DFT results

transition state for gas-phase ligand exchange between TaI5 and SiCl4 to give TaClI4 and SiCl3I, on the singlet potential energy surface by ωB97X-D3(BJ) -> bond-forming Si···I distance 2.66 Å, Si–I Mayer bond order (forming bond) 0.72
gas-phase ligand exchange between SiF4 and AlI3 to form SiF3I and AlFI2 by ωB97X-D3(BJ) -> length of the newly formed Si–I bond in the first product 2.37 Å, MBO of the newly formed Si–I bond in product 1 1.26, Hirshfeld partial charge on the Si atom of the first product 0.53 e, length of the newly formed Al–F bond in the second product 1.64 Å, second-product Mayer bond order for the newly created Al–F bond 1.14, net charge on Al in the second product from Hirshfeld population analysis 0.50 e
the gas-phase protolysis SiBr2I2 + HI → SiBrI3 + HBr by ωB97X-D3(BJ) -> length of the newly formed Si–I bond in the first product 2.40 Å, MBO of the newly formed Si–I bond in product 1 1.23, Hirshfeld partial charge on the Si atom of the first product 0.18 e, length of the newly formed H–Br bond in the second product 1.42 Å, second-product Mayer bond order for the newly created H–Br bond 0.99